Computed values

## monoclinic CaYAgTe₃ (#11)
HSE06 results
theoretical minimum vertical gap between the valence and conduction bands: 1.27 eV
bandgap calculated with spin–orbit coupling (SOC): 0.98 eV
theoretical SOC-corrected minimum direct gap: 1.12 eV

## tetragonal Cs₂Rb₄Au₂O (#139)
r2SCAN results
interband contribution to ε2 at 3 eV: 0.89
interband contribution to ε2 at 5 eV: 2.9